Compound  Space group  Functional  Result
Hf2Ti3Ge4  P21/c  r²SCAN  average atomic basin volume of hafnium from Bader analysis 15.4 Å^3; average atomic basin volume of titanium from Bader analysis 10.9 Å^3; average atomic basin volume of germanium from Bader analysis 21.9 Å^3
YCo4Ga8  I4/mmm  r²SCAN  average atomic basin volume of yttrium from Bader analysis 14.7 Å^3; average atomic basin volume of cobalt from Bader analysis 13.0 Å^3; average atomic basin volume of gallium from Bader analysis 14.7 Å^3
C2H8B2F6LiNO  Cmcm  r²SCAN+rVV10  average atomic basin volume of fluorine from Bader analysis 14.6 Å^3
Ru2MoGe  P4/mmm  r²SCAN  average atomic basin volume of ruthenium from Bader analysis 15.3 Å^3; average atomic basin volume of molybdenum from Bader analysis 13.9 Å^3; average atomic basin volume of germanium from Bader analysis 11.4 Å^3